Computed values

Crystal, Symmetry, System, Functional, Defect formation enthalpy ΔHf [eV]
Br6Ca2Hg, "C2/m, monoclinic", "V_Br^× defect (next to 1 Ca and 2 Hg), 27 atoms per supercell, pure elements as reference", MACE-MPA-0+D3(BJ) (machine-learned potential), 2.30
B2S5Sr2, "P1, triclinic", "S_i^× defect, 36 atoms per supercell, pure elements as reference", r²SCAN+D3(BJ), -0.07